Simulation summary

* ordered Sb2Se0.75S2.25 (space group #2): HSE06 largest principal value of the undoped σ/τ tensor at 900 K 0.00091 ×10¹⁸ per Ω m s, undoped σ/τ along the second-best conducting axis at 900 K 0.00024 ×10¹⁸ per Ω m s, σ/τ (no doping, third principal direction, T = 900 K) 5e-05 ×10¹⁸ per Ω m s